Computed values

Calculations on the formation of Sn(OH)2(CH3)(NH2) and Sn(OH)3(CH3) from NH3 and Sn(OH)2(CH3)(OSn(OH)2(CH3)) in an aqueous medium (undissociated molecules at 1 mol/L in pure water, no explicit solvent) with ωB97M-V/SMD//B3LYP-D4 (remark: checked against only a few measurements) yield a free energy of reaction ΔGr (T = 25 °C) of 19.4 kJ mol⁻¹ and an electronic energy of reaction of 45.8 kJ mol⁻¹.